Task: estimate the r2SCAN+rVV10 result for La3Ir4Ge4 in Immm.
Answer: volume 20 A^3/atom

Q: What does r2SCAN+rVV10 give for Sr8Mn15AgSb16 in Cm?
A: The volume is 28 A^3/atom.

Task: estimate the HSE06 result for Ti2VO6 in P42/mnm.
Answer: volume 10 A^3/atom

Task: estimate the r2SCAN result for RbAg3Cd2 in P6/mmm.
Answer: volume 24 A^3/atom